DFT results

1. SrPd₂In in P6₃/mmc, +0.5% [112̄0] uniaxial strain: DFT-PBEsol density of states within about 0.2 eV of the Fermi level 0.475 states/eV per atom, energy relative to the unstrained cell 0.111 meV/atom, uniaxial stress, positive in tension 0.397 GPa
2. Sr2Mg2Zn2Si3Ge in C2, on the lattice of Sr2Mg2Au2Si3Ge: rev-vdW-DF2 density of states within about 0.2 eV of the Fermi level 0.303 states/eV per atom
3. Ti₃S in R3̄c: mBEEF density of states within about 0.2 eV of the Fermi level 0.946 states/eV per atom
4. Mg₂LiNi in P4/mmm: WC density of states within about 0.2 eV of the Fermi level 0.584 states/eV per atom
5. In₄Co in I4/mmm: LDA (VWN) density of states within about 0.2 eV of the Fermi level 0.640 states/eV per atom
6. Nb2Pt in P4/nmm: HSEsol density of states within about 0.2 eV of the Fermi level 0.615 states/eV per atom
7. ZrRuIr6 in P4/mmm: DFT-r2SCAN density of states within about 0.2 eV of the Fermi level 0.769 states/eV per atom
8. Au₄CuSi in P4/mmm: DFT-r2SCAN density of states within about 0.2 eV of the Fermi level 0.343 states/eV per atom, Drude plasma energy (mean over directions) 7.450 eV, Drude plasma energy (in the basal plane) 7.707 eV, Drude plasma energy (along c) 6.909 eV, resistivity times mean free path, ρλ (mean over directions) 9.415 10⁻¹⁶ Ω m², resistivity times mean free path, ρλ (in the basal plane) 9.032 10⁻¹⁶ Ω m²
9. CrIr₃ in Pm3̄m: v2-sregTM density of states within about 0.2 eV of the Fermi level 0.700 states/eV per atom, mean Fermi velocity 5.641 10⁵ m/s, spin polarisation near the Fermi level 43.26 %, largest spin moment on one atom 1.969 μB
10. CaPtNiSi₂ in I4̄m2: optPBE-vdW density of states within about 0.2 eV of the Fermi level 0.585 states/eV per atom
11. Ti₃Se₅Te in P3m1: BEEF-vdW density of states within about 0.2 eV of the Fermi level 0.371 states/eV per atom
12. TaPt in P4/nmm, +3% (100) biaxial strain, out-of-plane dimension fixed: WC density of states within about 0.2 eV of the Fermi level 0.486 states/eV per atom, mean Fermi velocity 5.482 10⁵ m/s
13. SrPdZn₃ in I4mm: DFT-HSE06 density of states within about 0.2 eV of the Fermi level 0.368 states/eV per atom
14. PtRhCu₂ in Fm3̄m: PBEsol+SOC density of states within about 0.2 eV of the Fermi level 1.599 states/eV per atom, largest spin moment on one atom 0.236 μB, largest orbital moment on one atom, in size 0.029 μB
15. Ta₂NbTi₃C₃ in P3m1: r2SCAN+D3(BJ)-ATM density of states within about 0.2 eV of the Fermi level 0.947 states/eV per atom
16. Ag2Sb in Fm-3m, on the lattice of Rh2Sb: DFT (LDA) density of states within about 0.2 eV of the Fermi level 0.287 states/eV per atom, mean Fermi velocity 11.67 10⁵ m/s
17. Y₂RuPdZn in Imm2: DFT-PBEsol density of states within about 0.2 eV of the Fermi level 0.551 states/eV per atom, shear modulus (Hill average) 35.94 GPa, Young's modulus (Hill average) 97.18 GPa, Poisson's ratio (Hill average) 0.352, longitudinal speed of sound in a polycrystal 4.545 km/s, transverse speed of sound in a polycrystal 2.171 km/s
18. TiNb2Mo3 in Cmm2, +1.2% biaxial strain in the (100) plane: vdW-DF2 density of states within about 0.2 eV of the Fermi level 1.152 states/eV per atom, energy relative to the unstrained cell 4.175 meV/atom, mean in-plane stress, positive in tension 3.249 GPa
19. RhAl₃ in Pmmn: TPSS density of states within about 0.2 eV of the Fermi level 0.119 states/eV per atom, energy relative to the P63/mmc structure 33.49 meV/atom
20. RhCuTe₄ in P2/m, -0.8% [100] uniaxial strain: MS-B86bl density of states within about 0.2 eV of the Fermi level 0.338 states/eV per atom
21. HfSn₂ in I4/mmm: DFT-r2SCAN density of states within about 0.2 eV of the Fermi level 0.814 states/eV per atom, mean Fermi velocity 5.538 10⁵ m/s, Drude plasma energy (mean over directions) 6.146 eV, Drude plasma energy (in the basal plane) 6.233 eV, Drude plasma energy (along c) 5.967 eV, resistivity times mean free path, ρλ (mean over directions) 9.165 10⁻¹⁶ Ω m²
22. ScPdAuZn in F-43m: LAK density of states within about 0.2 eV of the Fermi level 0.471 states/eV per atom, mean Fermi velocity 7.181 10⁵ m/s
23. NiAlCu₂ in I4̄m2: DFT-r2SCAN density of states within about 0.2 eV of the Fermi level 0.419 states/eV per atom, mean Fermi velocity 6.788 10⁵ m/s, Drude plasma energy (mean over directions) 7.116 eV, Drude plasma energy (in the basal plane) 6.445 eV, Drude plasma energy (along c) 8.298 eV, resistivity times mean free path, ρλ (mean over directions) 7.426 10⁻¹⁶ Ω m²
24. Cr₂InB₂ in Cmmm, +3% [010] uniaxial strain: DFT-HSE06 density of states within about 0.2 eV of the Fermi level 0.501 states/eV per atom, energy relative to the unstrained cell 6.046 meV/atom, uniaxial stress, positive in tension 5.913 GPa
25. Pd3Ge2 in P-3m1: WC density of states within about 0.2 eV of the Fermi level 0.587 states/eV per atom
26. NiAuIn in Imma: TM density of states within about 0.2 eV of the Fermi level 0.483 states/eV per atom
27. RhNi2Mg3 in P4/mmm: TPSS density of states within about 0.2 eV of the Fermi level 0.389 states/eV per atom
28. ZrVSi in P4/nmm: optB86b-vdW density of states within about 0.2 eV of the Fermi level 0.494 states/eV per atom
29. Hf₄CF₃ in Pm3̄m, at the lattice parameters of Hf₄CN₃: DFT (LDA) density of states within about 0.2 eV of the Fermi level 0.413 states/eV per atom
30. Nb₄C₂SeSTe₂ in Cm, under biaxial strain of +1% in the (100) plane: r2SCAN+D3(BJ) (remark: doubtful) density of states within about 0.2 eV of the Fermi level 0.175 states/eV per atom
31. TaIrCoAl in P4mm: DFT-r2SCAN density of states within about 0.2 eV of the Fermi level 0.564 states/eV per atom, mean Fermi velocity 4.905 10⁵ m/s, Drude plasma energy (mean over directions) 5.585 eV, Drude plasma energy (in the basal plane) 5.509 eV, Drude plasma energy (along c) 5.734 eV, resistivity times mean free path, ρλ (mean over directions) 9.183 10⁻¹⁶ Ω m²
32. RuCuP in F4̄3m, at the lattice parameters of RuPdP: DFT-HSE06 density of states within about 0.2 eV of the Fermi level 0.420 states/eV per atom, mean Fermi velocity 7.331 10⁵ m/s